Calculated properties

rutile TiO2 [P42/mnm], Al on Ti's site next to F on O's site, charge -1, spin 1/2, about C1 symmetry, nucleus: Ti with 6 O at 1.92 to 2.00 Å, 3.57 Å from the atom with the most spin, mean of 2 alike | HSE06 (remark: hardly checked against measurements for such a metal; much of the isotropic part may be the PAW potential's error; the orbital term is left out, and may be large) | smallest-magnitude principal value of the ⁴⁷Ti hyperfine tensor -1.93 MHz | principal value of A(⁴⁷Ti) with the second-largest magnitude -2.22 MHz | ⁴⁷Ti principal hyperfine coupling constant (largest in magnitude) -3.29 MHz | core correction A_1c to the isotropic ⁴⁷Ti HFCC 1.08 MHz
Rh(111) with no preadsorbed species, band of the umbrella of CH3 bonded to Al and Rh (one mode per cell) at the reacting site after the step AlMe3 → AlMe2* + Me*, 1.0 nm² supercell | rev-vdW-DF2 (remark: such values missed their lab check in r2SCAN+rVV10; the product may have lower forms) | band position (harmonic approximation) 1172 cm^-1
niobium disilicide (NbSi2) [P6222, No. 180], diffusion of interstitial B, in the (001) plane, along the fastest direction, B2H6 and H2 at 1 bar each, hypothetical dilute solid solution with no compound phases | r2SCAN + harmonic transition-state theory (remark: not checked against measurements) | log₁₀[Φ/(atoms m⁻¹ s⁻¹)] at 100 °C -14.0
homogeneous gas-phase protolytic reaction between SiBr4 and PH3 producing PH2SiBr3 and HBr | ωB97X-D3(BJ) | d(Si-Br) for the reacting bond of reactant 1 2.18 Å | BO_Mayer(Si–Br) of the reacting bond in reactant 1 1.26 | atomic charge of Si in the first reactant from Hirshfeld population analysis 0.25 e | reacting H-P bond distance in reactant 2 1.42 Å | Mayer bond order of the second reactant's reacting hydrogen–phosphorus bond 0.98